Calculated properties

CrZn₃As₂Cl₂ (Cmm2), +6.75% shear strain between [010] and [001] by r²SCAN+rVV10 => density of states within about 0.2 eV of the Fermi level 0.230 states/eV per atom, spin polarisation near the Fermi level 95.58 %, largest spin moment on one atom 3.455 μB
CuSn₃ intermetallic (C2/m), at 4 GPa by GGA-PBE => density of states within about 0.2 eV of the Fermi level 0.437 states/eV per atom
Hf₂CN (R-3m), +0.5% uniaxial strain along [100] by GGA-PBE => density of states within about 0.2 eV of the Fermi level 0.226 states/eV per atom, mean Fermi velocity 8.837 10⁵ m/s, energy relative to the unstrained cell 0.395 meV/atom, uniaxial stress, positive in tension 2.158 GPa
copper calcium aluminum arsenide (CuCaAlAs₂) (Pmmm) by PBE+SOC => density of states within about 0.2 eV of the Fermi level 0.354 states/eV per atom